First-principles data

aqueous [Zn(C2H3N)(H2O)5]²⁺ ion, octahedral, singlet, ligand bound by 1 N; ligand, in any protonation state: acetonitrile; B3LYP-D4/C-PCM with no outer waters; d(Zn–N_ligand) 2.091 Å; d_min(Zn–OH2) 2.130 Å; maximum Zn–O(water) bond length 2.145 Å